compound	system	functional	remark	electronic reaction energy [eV]	reaction free energy with each gas at 1 bar (200 °C) [eV]	reaction free energy with each gas at 1 bar (300 °C) [eV]	reaction free energy with each gas at 1 bar (400 °C) [eV]
reaction Rh(C2H4)2(acac)(g) → Rh(s) + CH2CO(g) + 2 C2H4(g) + C2H2(g) + CO(g) + 3/2 H2(g)	acac: acetylacetonate	RPBE//rev-vdW-DF2	this method missed its lab check, putting depositions too far uphill	4.78	0.10	-0.73	-1.56